First-principles data

| crystal | theory | remark | result |
|---|---|---|---|
| amorphous Al25.3Ta8.7Ti2.2O63.9 | r2SCAN+rVV10 | a learned potential made the glass | harmonic phonon specific heat at 500 K 0.624 J g⁻¹ K⁻¹; harmonic phonon specific heat at 600 K 0.654 J g⁻¹ K⁻¹ |
| amorphous B18.8Ca9.4Al7.8Si4.9O59.1 | r2SCAN+rVV10 | a learned potential made the glass | mass density (ρ) 2.513 g/cm3; tensile modulus 61.498 GPa; mean number of nearest neighbours around a cation 4.189; avg. bond length 1.847 angstrom; ΔE_form -2.940 eV/atom |